crystal, symmetry, system, theory, remark, result, experiment
In₃Ga₃NPSb₄, "Pmm2, #25", -, r2SCAN, -, density of states within about 0.4 eV of the Fermi level 0.119 states/eV per atom; highest zone-centre vibration of the computed cell 515.4 cm⁻¹, -
ordered Sr₀.₅Ca₀.₅O, "P4/mmm, #123", -, r²SCAN-L, -, calculated band gap 3.52 eV, -
TiGe₃, "I4/mmm, #139", in the TiGa₃ lattice, rev-vdW-DF2, -, calculated band gap 0.00 eV, -
YRhTe, "F4̄3m, #216", -, vdW-DF3-opt1, -, calculated band gap 0.31 eV, -
Zn₂Ga₂O₅, "R3m, #160", (101̄0) plane strained biaxially by -1.5%, r2SCAN, -, volume 10.8 Å³/atom, -
MgCd₃SeTe₃, "Pm, #6", -, PBEsol, -, hole mass (harmonic mean over directions) 0.197 m_e; shear modulus (Hill average) 13.74 GPa; Young's modulus (Hill average) 37.16 GPa; Poisson's ratio (Hill average) 0.352; longitudinal speed of sound in a polycrystal 3.371 km/s, -
TiTaPtAl3, Amm2, -, HSE06, -, volume 15.6 Å³/atom, -
Sn6SiC, P3m1, "+1.5% biaxial strain in the (0001) plane, other dimensions held", PET-OMat-S (machine-learned potential), -, "energy relative to the unstrained cell 3.752 meV/atom; mean in-plane stress, positive in tension 1.347 GPa", -
MgRuCoSi, "F4̄3m, #216", in the MgRuRhSi lattice, AM05, -, net moment 0.00 μB/atom, -
MnNi5, Cmmm, -, HISS, -, density of states within about 0.2 eV of the Fermi level 0.305 states/eV per atom; spin polarisation near the Fermi level -26.65 %; largest spin moment on one atom 4.307 μB, -
CdSiN₂, "I4̄m2, #119", in the CdCN₂ lattice, HISS, doubtful, calculated band gap 1.11 eV, -
Sc2InAlN4, R-3m, -, PBEsol, -, calculated band gap 1.34 eV, -
Cs₃Rb₂CuSb₂, "R3̄m, #166", +3% shear deformation between [0001] and [112̄0], r2SCAN, without LO-TO splitting, top optical phonon 231 cm-1, -
Y₃Ir₂CuAl₃, "P6̄2m, #189", -, MACE-MPA-0 (machine-learned potential), -, volume 19.2 Å³/atom, -
Ca₂La₂Ag₂SeS₅, "Cm, #8", -, MS1, -, hole mass (harmonic mean over directions) 0.482 m_e, -
FeIr₂Rh, "I4̄m2, #119", at a pressure of 2 GPa, mBEEF, -, density of states within about 0.2 eV of the Fermi level 0.712 states/eV per atom; mean Fermi velocity 4.045 10⁵ m/s; spin polarisation near the Fermi level 13.23 %; largest spin moment on one atom 3.127 μB, -
Sc₃RhAl₃Si₂, "P6̄2m, #189", -, PBEsol, -, density of states within about 0.2 eV of the Fermi level 0.348 states/eV per atom; shear modulus (Hill average) 85.89 GPa; Young's modulus (Hill average) 207.5 GPa; elastic constant C11 216.2 GPa; elastic constant C12 59.70 GPa; elastic constant C13 75.41 GPa, -
EuC2, I4/mmm, +2% biaxial strain in the (001) plane, r2SCAN, -, "largest spin moment on one atom 6.658 μB; energy relative to the unstrained cell 5.656 meV/atom; mean in-plane stress, positive in tension 2.598 GPa", -
PtTeBr₂, "P2₁/m, #11", -, r²SCAN+rVV10+SOC, -, energy of formation -0.53 eV/atom, -
HfO₂ (hafnium dioxide), "P4₂/nmc, #137", -, LDA, without LO-TO splitting, top optical phonon 677 cm-1, "HfO2 (monoclinic, P21/c): highest zone-centre phonon 774 cm⁻¹ (highest Raman-active mode, Raman spectroscopy)"
SnGe, P-3m1, at 2 GPa, optB88-vdW, -, density of states within about 0.2 eV of the Fermi level 0.223 states/eV per atom; mean Fermi velocity 4.248 10⁵ m/s, -
Cu₃PS₄ (copper thiophosphate), "I4̄2m, #121", -, PBEsol, -, bulk modulus 95 GPa, -
SrPt₃Si₂, "P6/mmm, #191", -, PBEsol, -, bulk modulus 158 GPa, -
PbSiGe6, I-4, -, PBEsol, -, volume 24.3 Å³/atom, -
L12 Ni₃Ge, -, -, HSE12s, -, density of states within about 0.2 eV of the Fermi level 0.358 states/eV per atom; mean Fermi velocity 1.916 10⁵ m/s, -
CrCuTe₄, "P2/m, #10", (100) plane strained biaxially by +1.5%, HSE06, -, "density of states within about 0.2 eV of the Fermi level 0.176 states/eV per atom; spin polarisation near the Fermi level 36.32 %; largest spin moment on one atom 3.434 μB; energy relative to the unstrained cell 2.995 meV/atom; mean in-plane stress, positive in tension 1.172 GPa", -
InAlGa₂PSb₃, "Cm, #8", -, PBEsol, -, longitudinal speed of sound in a polycrystal 4.316 km/s; transverse speed of sound in a polycrystal 2.417 km/s; elastic Debye temperature 264.5 K; density of states within about 0.4 eV of the Fermi level 0.063 states/eV per atom, -
RuRh₄Al₅, "P4/mmm, #123", -, HSE06, -, volume 13.1 Å³/atom, -
IBr, P21/c, -, rVV10, -, lowest optical phonon at the zone centre (negative if imaginary) 15.76 cm⁻¹, -
ordered Mg₀.₇₅Zn₀.₂₅O, "P6̄m2, #187", "uniaxial [112̄0] strain of +3%, laterally clamped", MVS, -, calculated smallest direct gap 3.504 eV, -
CdSiGeO₅, "C2/c, #15", -, r2SCAN, -, mean electronic relative permittivity 3.652; long-wavelength refractive index (mean over directions) 1.911, -
Ba₄AsBr₄Cl, "Immm, #71", -, LAK, -, calculated band gap 1.86 eV, -